formula & case & theory & remark & result \\
\hline
fluorine interstitial defect in a-Ga-Zn-O, Ga/Zn = 5/1 & site where it relaxes to a fluoride ion in charge state -1, F coordinated to two Ga atoms at 1.98 and 2.06 Å, EF at the CBM, relative to ½F2 & DD-PBE0 & a learned potential made the glass; not checked against measurements; one site in one model & E_f (q = -1) -3.89 eV \\
CHCN on the (111) surface of nickel & - & r2SCAN+rVV10//rev-vdW-DF2 & the same calculation in rev-vdW-DF2 missed its lab check & formation energy E_f with respect to gaseous CH4, NH3 and H2 3.74 eV \\
an O vacancy near the interface of monoclinic HfO2(001) on amorphous SiO2 & 3.5 Å into the amorphous SiO2 from interface 2, at a site bonded to 2 Si, Fermi level at the VBM of monoclinic HfO2, against O2 molecules & HSE06 & one site in one model; includes a wider rearrangement of the stack; not checked against measurements & E_f (q = +2) 0.95 eV \\
chlorine interstitial defect in a-In-Zn-O, In/Zn = 1/2 & at a site where it rests at charge -1 as a chloride ion, with Cl bonded to Zn at 2.30 Å, Zn at 2.43 Å, Zn at 2.46 Å, In at 2.92 Å, Fermi level at the conduction band minimum, against ½Cl2 & DD-PBE0 & a learned potential made the glass; not checked against measurements; one site in one model; includes a lasting rearrangement of the glass & E_f (q = -1) -0.70 eV \\